crystal & system & functional & remark & C_Q (e²qQ/h) of ⁷¹Ga [MHz] \\
\hline
amorphous In-Ga-Zn-O (In:Ga:Zn = 1:3:2) & Ga atom (bonded to 4 O; 3.58 Å from the defect) at an O vacancy holding two H (charge +2; as one H on metal and a hydroxyl; the missing O was bonded to 2 Ga and 1 Zn; nearest metals Ga at 1.7 Å, Zn at 1.9 Å, Ga at 2.5 Å, Ga at 3.1 Å and In at 3.5 Å) & HSE06 on r2SCAN geometries & such values missed their lab check; a learned potential made the glass & 17.9 \\
amorphous oxide of In and Ga in the atomic ratio 2:1 & Ga atom (bonded to 5 O at 1.86 to 2.00 Å), quenched structure 2, no defects & LAK on r2SCAN geometries & such values missed their lab check; a learned potential made the glass & 9.0 \\